DFT results

Within PET-OMat-S (machine-learned potential), MoTiC [R3m] is found to have a V/N of 12.8 A^3/atom.